First-principles data

DFT (LDA) gives SnHgPb2Te4 (P4mm) a V/N of 30.3 A^3/atom.
DFT (LDA) gives GaTlSSe (P63mc) (+3.6% (0001) biaxial strain) (remark: without LO-TO splitting) a highest Γ-point phonon frequency of 268 cm^-1.
DFT (r2SCAN) predicts that Ga2Au2CaSr (P-3m1) has a ρλ product along [001] of 23.88 10⁻¹⁶ Ω m².
DFT (r2SCAN) gives BiAgBaSe3 (P21/m) an effective mass of electrons of 0.31 mₑ.
DFT (r2SCAN) gives KLiZnO2 (P3m1) a direction-averaged hole mass mh (harmonic mean) of 1.308 mₑ.
DFT (LDA) gives MnVSe2 (P-4m2) a magnetic moment per atom of 0.00 Bohr magnetons per atom.
MACE-MPA-0 (machine-learned potential) predicts that PdTi (P4/mmm) has a formation enthalpy of -0.50 eV atom⁻¹.
WC predicts that BiInCs2Cl6 (Fm-3m) has a V/N of 35.2 A^3/atom.
PET-OMAD-S (machine-learned potential) gives CaF2 (calcium fluoride) (P42/mnm) an energy relative to the fluorite phase of 62.41 meV per atom.
hybrid DFT (HSE06) predicts that Ni6SiAs (P4/mmm) (on the lattice of Ni6SiSb) has a calculated band-gap energy of 0.00 eV.
r²SCANh+SOC gives PtSrTeO6 (P312) a calculated band-gap energy of 3.54 eV.
DFT (r2SCAN) predicts that GaTlLi2Se4 (I-4) has a formation enthalpy of -0.90 eV atom⁻¹.
DFT (r2SCAN) predicts that InPtZrLi (F-43m) (+2% (001) biaxial strain) has an E(ε) − E(0) of 7.067 meV per atom and an average in-plane stress (tensile positive) of 3.417 GPa.
DFT (PBEsol) gives RuTa3 (Fm-3m) a single-crystal elastic constant C44 of 82.87 GPa, a polycrystalline Poisson's ratio ν (Hill average) of 0.330, a longitudinal sound velocity vl (polycrystalline) of 4.755 km/s, a transverse sound velocity vt of the polycrystalline aggregate of 2.393 km/s and a Debye temperature from elastic wave velocities of 314.8 K.
DFT (PBEsol) predicts that Al2BaSe2Te2 (Cccm) has an effective mass of electrons of 0.40 mₑ.
DFT (PBEsol) predicts that CuCo3Ti2 (R-3m) has a magnetic moment per atom of 0.18 Bohr magnetons per atom.